Calculated properties

PBEsol predicts that the (101̄0) surface of CdPbTe₂ [R3̄m, no. 166] (film thickness 5.2 Å) has a calculated band gap of 0.63 eV. HSE06@PBE gives the (010) surface of BaCClNS [P2₁/m, no. 11] (film thickness 11.4 Å) a calculated band gap of 5.16 eV.